First-principles data

r²SCAN with HSE06 band edges gives a La substitutional on Sr ($\mathrm{La_{Sr}}$) in Ba$_{4}$O$_{5}$Sr [I4/m] a (+/0) thermodynamic transition level above the valence band edge of 3.49 eV and a donor ionization energy (+/0) of 0.00 eV.

r2SCAN meta-GGA gives a configurationally random alloy of Ca$_{0.5}$Sr$_{0.5}$SnO$_{3}$ [Pnma] a ΔE$_{mix}$ of 11.0 meV/atom, an alloy interaction parameter of 0.220 eV per shared site, a density of 5.96 g/cm^3 and a V/V$_{Vegard}$ − 1 of 0.3 %.

DD-RSH-CAM predicts that O vacancy in Sr2Bi2O2S3 [C2/m] has a (2+/0) thermodynamic transition level above the valence band edge of 1.17 eV and a (2+/0) thermodynamic transition level below the conduction band edge of 1.10 eV.

r²SCAN+rVV10 with HSE06 band edges predicts that N on Te's site in LiAlTe2 [I-42d] (remark: further charges may be stable) has an emission FWHM at room temperature for electron capture in charge state 0 of 0.44 eV.

r2SCAN meta-GGA gives cesium hexafluorobismuthate [R-3] a d$_{NN}$(Bi–F) of 2.01 Å and a d$_{NN}$(Cs–F) of 3.11 Å.

r2SCAN meta-GGA predicts that the N–Al complex ($\mathrm{N_{O}}$–$\mathrm{Al_{Ga}}$) in beta-gallium oxide has a metastable (2+/+) thermodynamic transition level above the valence band edge of -0.49 eV.

DD-RSH-CAM predicts that a Mg substitutional on Ac ($\mathrm{Mg_{Ac}}$) in AcBi$_{3}$S$_{6}$ [P2$_{1}$/m] has a (+/-) thermodynamic transition level above the valence band edge of 0.91 eV and a (+/-) thermodynamic transition level below the conduction band edge of 1.19 eV.

r²SCAN with HSE06 band edges gives F on O's site in BaMgO2 [Cmcm] (site 4c at 0 0.69 0.25, in the growth that favours it most) a formation energy at the VBM for charge state +1 of -2.94 eV, a formation energy at the VBM for charge state 0 of 1.72 eV and a formation energy at the VBM for charge state -1 of 6.77 eV.

DD-RSH-CAM predicts that S on P's site in K2AuP [Cmcm] has a (+/0) thermodynamic transition level above the valence band edge of 1.91 eV and a donor ionization energy (+/0) of 0.04 eV.

HSE06 hybrid DFT gives an O substitutional on Sb ($\mathrm{O_{Sb}}$) in Al$_{2}$GaSb$_{3}$ [Cc] (site 4a at 0.12 0.25 0.88) a (+/-) thermodynamic transition level above the valence band edge of 0.67 eV, a (+/-) thermodynamic transition level below the conduction band edge of 0.92 eV, a (-/3-) thermodynamic transition level above the valence band edge of 1.34 eV and a (-/3-) thermodynamic transition level below the conduction band edge of 0.24 eV.

r²SCAN+U predicts that a configurationally random alloy of YTi$_{0.375}$Al$_{0.625}$O$_{3}$ [Pnma] has a ΔE$_{mix}$ of 17.2 meV/atom, an alloy interaction parameter of 0.367 eV per shared site, a net magnetic spin moment μ$_{spin}$ of 0.07 Bohr magnetons per atom, a density of 5.30 g/cm^3 and a V/V$_{Vegard}$ − 1 of 0.6 %.

r²SCAN with HSE06 band edges predicts that a Fe substitutional on Zn ($\mathrm{Fe_{Zn}}$) in S$_{3}$Sr$_{2}$Zn [Pnma] has a (+/0) thermodynamic transition level above the valence band edge of 1.46 eV, a donor ionization energy (+/0) of 1.92 eV, an acceptor ionization energy (0/-) of 2.77 eV and a (0/-) thermodynamic transition level below the conduction band edge of 0.60 eV.

HSE06 hybrid DFT predicts that an Y substitutional on Hf ($\mathrm{Y_{Hf}}$) in ferroelectric orthorhombic hafnium oxide has a (+/-) thermodynamic transition level above the valence band edge of 0.72 eV and a (+/-) thermodynamic transition level below the conduction band edge of 5.37 eV.

r2SCAN meta-GGA gives a configurationally random alloy of YGe$_{0.233}$Ga$_{0.767}$ [Cmcm] a V/N of 23.6 Å^3/atom.

HSE06 hybrid DFT gives a configurationally random alloy of La$_{1.5}$Lu$_{0.5}$O$_{3}$ [Ia-3] a calculated fundamental gap including spin–orbit effects of 4.76 eV.

r2SCAN meta-GGA gives the (0 1 0) face of Bi$_{2}$O$_{2}$Se$_{3}$Sr$_{2}$ [C2/m] (top layer Se (out of Bi2O2Se3Sr2), then Sr2Bi2O2Se2 (out of Bi2O2Se3Sr2) and Bi2O2Se3Sr2, from the bulk band edges) an electron affinity of 3.64 eV.